DFT results

r2SCAN meta-GGA gives La₂NiP₂ (space group I4/mmm) ((100) in-plane biaxial strain of +3%) (remark: without LO-TO splitting) a highest optical phonon frequency at Γ of 378 cm⁻¹.
PET-OMat-S (machine-learned potential) predicts that MnP-type PW ((010) in-plane biaxial strain of +2%) (remark: without LO-TO splitting) has a highest optical phonon frequency at Γ of 389 cm⁻¹.
DFT (PBEsol) gives ZrNb2Si2C5 (space group R3m) (remark: without LO-TO splitting) a highest optical phonon frequency at Γ of 802 cm⁻¹.
DFT (PBEsol) predicts that As₂In₄NP (space group P3m1) ((101̄0) in-plane biaxial strain of -1.5%) (remark: without LO-TO splitting) has a highest optical phonon frequency at Γ of 497 cm⁻¹.